At the rev-vdW-DF2 level, a freestanding sheet of I2 Pd1 Te1 (space group P2₁/m, monoclinic) (2-layer stack) shows an electron affinity (EA) of 5.6 eV.
According to r2SCAN, N4 Sc4 Ti1 (space group I4/m, tetragonal) has a V/N of 12 Å³/atom.
At the SOGGA level, the (100) surface plane of Co1 Ni1 Ru1 (space group C2/m, monoclinic) (d_slab = 20.9 Å) (remark: doubtful) shows an electron work function of 4.5 eV.
According to PBEsol+DMFT, Ga incorporated on the Al sublattice in Al3 Fe5 (space group Im3̄m, cubic) (1 of 12 replaced) has a largest long-lived d-shell local moment in the paramagnetic state of 2.133 Bohr magnetons and a largest instantaneous d-shell magnetic moment of 2.483 Bohr magnetons.